Calculated properties

Task: estimate the r2SCAN result for an orthorhombic thulium palladium silicide TmPd₂Si(211) slab (space group Pnma).
Answer: work function 4.14 eV

Task: estimate the HSE06 with independent particles result for triclinic La₂MgO₁₂Sr₂Ti₃ (space group P1).
Answer: constringence from HSE06 hybrid-functional bands 27.8, HSE06 high-frequency dielectric constant in the independent-particle approximation 4.43 and optical absorption coefficient at 193 nm (HSE06 bands) 67.73 per μm

Task: estimate the r2SCAN result for chalcopyrite As₂CdSi.
Answer: ε∞ (r2SCAN) 11.39
As measured, As2CdSi (I-42d) has an electronic permittivity of 11.6 (in the basal plane).

Q: What does r2SCAN+U give for an orthorhombic B₂GeNi₅O₁₀(120) slab (space group Pmc2₁)?
A: The E_surf is 1.11 J m⁻².

Task: estimate the PBEsol result for orthorhombic Ru₂Si₃ (temperature: 300).
Answer: largest principal value of the PBEsol BTE lattice thermal conductivity tensor at 300 K 4.22 W m-1 K-1, average lattice thermal conductivity of the isotopically pure crystal at 300 K (BTE, PBEsol) 3.45 W m-1 K-1, 4ph share of the total scattering rate of heat-carrying phonons in a PBEsol phonon BTE calculation at 300 K 20.4 %, mean free path at which the normalised cumulative κph reaches 0.5 at 300 K in PBEsol BTE calculations 31.2 nm, a-axis lattice thermal conductivity at 300 K (BTE, PBEsol) 2.80 W m-1 K-1 and κph,b (300 K, PBEsol BTE) 3.11 W m-1 K-1
Experimentally, Ru2Si3 (Pbcn) has a thermal conductivity of 4 W/(m K) (300 K, lattice part, n-type).

Task: estimate the r2SCAN result for a rhombohedral zinc gallium oxide Zn₃Ga₂O₆(11-23) slab (space group R3m).
Answer: E_surf 1.24 J m⁻²

Q: What does r2SCAN with the gap of G₀W₀@r2SCAN, with independent particles give for orthorhombic calcium niobium oxide CaNb₂O₄ (space group Pbcm) (gap: G0W0)?
A: The maximum principal long-wavelength index of refraction is 2.95 and the single-oscillator energy E0 is 4.5 eV.

Q: What does r2SCAN give for hexagonal intermetallic Ti₂IrGa₃ (space group P6₃/mmc)?
A: The maximum on-site magnetic moment is 0.49 Bohr magnetons, the magnetic polarization J is 0.00 T, the absolute spin polarisation at the Fermi level is 0.00 % and the lowest energy among non-FM spin configurations, referenced to FM is -32 meV per magnetic atom.

Q: What does HSE06 with independent particles, at long wavelengths give for rhombohedral MnNa₂O₆Te (space group R3)?
A: The zero-frequency IPA birefringence from the HSE06 band structure is 0.139 and the long-wavelength refractive index (HSE06-IPA) is 1.92.

Task: estimate the Boltzmann equation in the hybrid HSE06 result for the aluminum arsenide AlAs.
Answer: anisotropy factor κ_lat(max)/κ_lat(min) at T = 300 K from the BTE with the HSE06 hybrid functional 1.00, LTC in the most thermally resistive direction at 300 K from the phonon Boltzmann equation at the HSE06 level 98.08 W m-1 K-1, mean relative phonon linewidth at 300 K (HSE06) 0.2 % and average lattice thermal conductivity at 300 K from the Boltzmann transport equation (HSE06) 98.08 W m-1 K-1
As measured, it has a thermal conductivity of 80 W/(m K) (300 K).

Task: estimate the HSE06 result for trigonal AlSbTeZn (space group P3m1).
Answer: cell volume per atom 29.2 Å3/atom

Task: estimate the r2SCAN result for tetragonal yttrium sulfide Y₂S (space group P4/nmm).
Answer: cell volume per atom 25.9 Å3/atom

Q: What does r2SCAN give for hexagonal scandium ruthenium phosphide Sc₂Ru₁₂P₇ (space group P-6)?
A: The cell volume per atom is 13.8 Å3/atom.

Task: estimate the r2SCAN result for orthorhombic lithium rhodium hydride Li₃RhH₄ (space group Cmcm).
Answer: formation enthalpy -0.47 eV atom⁻¹

Q: What does r2SCAN, with independent particles give for monoclinic nickel zinc boride Ni₃ZnB₂ (space group C2/m) (gap: HSE06)?
A: The film thickness required to reach an optical density of 3 at 193 nm is 52 nm, the 193 nm refractive index (RI) of the film is 1.72 and the imaginary refractive index k of the film at 193 nm is 2.06.

Q: What does r2SCAN give for triclinic lanthanum cerium oxide La₄Ce₇O₂₀ (space group P-1)?
A: The cell volume per atom is 15.1 Å3/atom.

Q: What does r2SCAN, with independent particles give for Mn3Pt7 (space group C2/m)?
A: The imaginary refractive index k of the film at 193 nm is 1.69 and the 193 nm refractive index (RI) of the film is 1.38.

Q: What does r2SCAN+rVV10 give for a tetragonal zinc indium telluride ZnIn₂Te₄(103) slab (space group I-4)?
A: The E_surf is 0.52 J m⁻².

Task: estimate the HSE06 result for Sr2AlSbO6 (space group Fm-3m).
Answer: cell volume per atom 11.7 Å3/atom

Task: estimate the HSE06, without spin-orbit coupling result for orthorhombic AlC₂LiN₄ (space group Pbcn).
Answer: calculated photodiode band gap 4.83 eV

Task: estimate the a learned potential, Reuss's bound at 300 K, on a structure that the potential relaxed and DFT didn't result for Sc3SbSe2 (space group C2/c).
Answer: Reuss-averaged bulk modulus BR at 300 K (ML potential) 80.1 GPa

Task: estimate the Boltzmann equation in r2SCAN, with Cd's mass set to 200.6 result for Cd2SnSiP4 (space group I-4) (temperature: 300, mass of: Cd, mass: 200.6).
Answer: coherence fraction κC/(κP + κC) at 300 K from r2SCAN BTE calculations with one element's mass modified 0.40 %, Γ_4ph/Γ_total of heat-carrying phonons at 300 K (r2SCAN, BTE, mass of one element changed) 12.5 %, phonon MFP at 50% κL accumulation at 300 K from the r2SCAN BTE with the atomic mass of one element modified 444.6 nm, r2SCAN phonon thermal conductivity in the a direction at 300 K from Boltzmann transport theory with one element's mass artificially altered 9.82 W m-1 K-1, r2SCAN lattice thermal conductivity κ_lat in the b direction at 300 K from the Boltzmann transport equation with one element's mass altered 9.82 W m-1 K-1 and κph ∥ c (300 K, phonon BTE, DFT-r2SCAN, modified mass for one element) 8.49 W m-1 K-1

Task: estimate the Boltzmann equation in r2SCAN+rVV10 result for rhombohedral CdHgSTe (space group R3m).
Answer: mean relative phonon linewidth at 300 K (BTE, r2SCAN) 10.09 %

Q: What does HSE06 give for perovskite GaLuO₃?
A: The total (electronic + ionic) dielectric constant is 19.3.